Computed values

| compound | space group | theory | remark | Sb<sub>2</sub>Se<sub>2</sub>Te–Bi<sub>2</sub>Se<sub>2</sub>Te mixing energy (R3m endmembers as reference) [meV atom⁻¹] |
|---|---|---|---|---|
| monoclinic BiSb<sub>3</sub>Se<sub>4</sub>Te<sub>2</sub> | Cm | optB86b-vdW | doubtful: it includes the strain energy of another functional's geometry | 6.770 |